DFT results

Task: estimate the r2SCAN+rVV10 result for a Cl atom (bonded to 2 Zn of the surface) of the adsorbed product of the step HfCl4 → HfCl3* + Cl* on clean (10$\bar{1}$0) surface of wurtzite ZnO (θ = 0.75 nm⁻²) (remark: the product may have lower forms).
Answer: distance from Cl to the nearest surface Zn atom 2.30 Å, longest adsorbate–surface Cl–Zn bond 2.40 Å and height above the topmost non-hydrogen atom of the adsorbate-free surface 1.8 Å